- CdGeS2 (space group I4/mcm, no. 140), (001) biaxial strain, ε = +1.2%: rev-vdW-DF2 electronic DOS g(E_F) 0.357 states/eV per atom, strain energy 0.360 meV/atom, mean in-plane normal stress in the tension-positive convention 0.284 GPa
- ZrNbN2 (space group I41/amd): optB88-vdW electronic DOS g(E_F) 0.432 states/eV per atom
- Zr2CN (space group P4/mmm, no. 123): r2SCAN meta-GGA electronic DOS g(E_F) 0.234 states/eV per atom, average band velocity magnitude at E_F 8.579 10⁵ m/s
- PdPtGeSi (space group Pmn21, no. 31), at the lattice parameters of PtNiGeSi: r²SCAN+rVV10 electronic DOS g(E_F) 0.221 states/eV per atom
- Zn2Ta (space group Fd-3m, no. 227): DFT (PBEsol) electronic DOS g(E_F) 0.363 states/eV per atom
- CdCaO2 (space group P4/mmm, no. 123): r2SCAN meta-GGA electronic DOS g(E_F) 0.076 states/eV per atom
- ZnCu7 (space group P2/m, no. 10), (001) biaxial strain, ε = -0.8%: PBE+D3(BJ) electronic DOS g(E_F) 0.297 states/eV per atom
- RuLaKO4 (space group I4mm, no. 107): DFT (PBE) electronic DOS g(E_F) 0.618 states/eV per atom